{"compound": "LiCa2NSe", "space_group": "P4/mmm", "system": "neutral N vacancy, 40-atom cell", "method": "DFT-HSE06", "theoretical largest gap near EF [eV]": 0.954, "theoretical ε(lowest unoccupied) − ε(highest occupied) [eV]": 0.000}